DFT results

- Na2ZnSnTe4 [I-4]: DFT (r2SCAN) hole effective mass (harmonic mean over directions) 0.453 m₀